Simulation summary

formula	case	theory	remark	log10 reaction rate (s⁻¹ per free site, from gas, 1 Torr, 250 °C)	log10 reaction rate (s⁻¹ per free site, from gas, 1 Torr, 600 °C)	common logarithm of the rate coefficient in s⁻¹ for crossing the barrier from the adsorbed state at 25 °C	common logarithm of the rate coefficient in s⁻¹ for crossing the barrier from the adsorbed state at 250 °C	common logarithm of the rate coefficient in s⁻¹ for crossing the barrier from the adsorbed state at 600 °C
α-quartz SiO2(10-10) at 7.6 vicinal silanol groups/nm²	etch step (*O)3SiF + H2O(g) → (*O)2SiF(OH) + *OH (H2O breaking the Si-O back bond), 1.31 nm² surface cell	transition-state theory on RPBE//r2SCAN+rVV10	r2SCAN+rVV10 missed its lab check on barriers	-12.0	-6.6	-16.2	-4.1	2.3